First-principles data

Compound, Functional, Remark, "ΔEf [Cu(s), CH₄(g), PH₃(g), H₂(g) reference] [eV]"
Cu(P(CH3)3) adsorbed on Al-terminated θ-CuAl2(001), optB88-vdW//rev-vdW-DF2, the same calculation in rev-vdW-DF2 missed its lab check, 0.03